Simulation summary

Calculations on InGaO₃ II (at 3 gigapascals) with DFT (PBEsol) yield a lowest optical phonon at the zone centre (negative if imaginary) of 83.92 cm⁻¹.